HSE06 run on orthorhombic LaYPt₂ [Amm2], -0.8% biaxial strain in the (001) plane finished: calculated band-gap energy = 0.00 eV
HSE06 run on YLa2Al2 [Cmmm] finished: calculated band-gap energy = 0.00 eV